Simulation summary

LDA (VWN) gives cubic MgTiRhIn [F-43m] a reciprocal of the direction-averaged inverse hole effective mass of 0.938 m_0.
PBEsol+D3(BJ) gives monoclinic In2Ga2TeSe5 [Cm] (remark: doubtful) a reciprocal of the direction-averaged inverse hole effective mass of 0.675 m_0.
DFT (PBEsol) predicts that Mg4SiGeO8 [F-43m] has a reciprocal of the direction-averaged inverse hole effective mass of 2.129 m_0, a modulus of rigidity (Hill average) of 107.6 GPa, a Young's modulus (Voigt–Reuss–Hill average) of 267.6 GPa, a C11 of 297.1 GPa and a C12 of 112.0 GPa.
DFT (PBEsol) predicts that tetragonal ZnAt2 [P4_2/nmc] has a reciprocal of the direction-averaged inverse hole effective mass of 0.865 m_0.
DFT (r2SCAN) gives trigonal Al3P2As [P3m1] a reciprocal of the direction-averaged inverse hole effective mass of 0.335 m_0.
DFT-LDA gives trigonal NaAlS2 [P-3m1] (remark: doubtful) a reciprocal of the direction-averaged inverse hole effective mass of 0.744 m_0.
r²SCAN+rVV10 predicts that orthorhombic Ca2PtO4 [Imma] has a reciprocal of the direction-averaged inverse hole effective mass of 1.633 m_0.
DFT-LDA predicts that Lu2TaNbSe8 [P2] (remark: doubtful: the gap is so narrow that the bands may be inverted) has a reciprocal of the direction-averaged inverse hole effective mass of 0.269 m_0.
hybrid DFT (HSE06) gives orthorhombic Li3Cl2At [Imm2] (remark: doubtful) a reciprocal of the direction-averaged inverse hole effective mass of 0.776 m_0.
DFT (PBEsol) gives hexagonal Mg4Ta2O9 [P6_3/m] (remark: doubtful) a reciprocal of the direction-averaged inverse hole effective mass of 2.295 m_0.
hybrid DFT (HSE06) predicts that tetragonal Li3CuCl4 [I-42m] (remark: doubtful) has a reciprocal of the direction-averaged inverse hole effective mass of 5.847 m_0.
hybrid DFT (HSE06) gives rhombohedral YSbO3 [R3m] (remark: doubtful) a reciprocal of the direction-averaged inverse hole effective mass of 2.118 m_0.